Calculated properties

DFT (PBEsol) run on MoO₅Sr₂ (C2/m), Rb substitutional on Sr (6-fold site), 1 in 8 finished: substitution energy E_sub = 4.23 eV
DFT (r2SCAN) run on C₅HfNbTi₃ (R3m), Zr substitutional on Ti (site 3 of 3), 1 in 12 finished: substitution energy E_sub = 0.29 eV